With r²SCAN+rVV10, we obtain for a supported 5-atom W cluster on adsorbate-free C54-TiSi2(001) (lowest in energy among the flat-lying isomers) (remark: the thin slab distorts; the surface is metastable, as it has a lower form) a r_min(W-W) within the cluster of 2.49 angstrom, a shortest distance to a surface Si atom of 2.39 angstrom, an overall charge state of the cluster from Bader charge analysis of -0.71 e, a total Hirshfeld spin moment of the cluster of 0.9 Bohr magnetons and an adhesion energy relative to the free cluster frozen in its supported geometry (positive = bound) of 18.06 eV. With r²SCAN+rVV10, we obtain for a 4-atom W cluster on graphene (lowest heaped or upright form) a r_min(W-W) within the cluster of 2.37 angstrom, a shortest distance to a surface C atom of 2.30 angstrom, an overall charge state of the cluster from Bader charge analysis of 1.47 e, a total Hirshfeld spin moment of the cluster of 1.8 Bohr magnetons and an adhesion energy relative to the free cluster frozen in its supported geometry (positive = bound) of 3.28 eV.